{"compound": "α-SrSiO3", "space_group": "C2/c", "method": "r²SCAN", "r2SCAN phonon thermal conductivity in the a direction at 300 K from Boltzmann transport theory [W/m·K]": 2.66, "lattice contribution to the thermal conductivity along b at 300 K (Boltzmann transport, r2SCAN meta-GGA) [W/m·K]": 2.66, "c-axis lattice thermal conductivity at 300 K from the Boltzmann transport equation with r2SCAN [W/m·K]": 3.39, "phonon mean free path at 50% cumulative lattice thermal conductivity at 300 K (BTE, r2SCAN) [nm]": 31.9, "mean κ_lat at 300 K with no phonon–isotope scattering (r2SCAN phonon BTE) [W/m·K]": 3.00, "τ_4ph⁻¹/τ_tot⁻¹ for heat-carrying modes (r2SCAN-BTE, T = 300 K) [%]": 7.6}
{"compound": "Zr₄NiP", "space_group": "I422", "method": "r²SCAN", "net magnetic moment μ [μ_B/atom]": 0.00}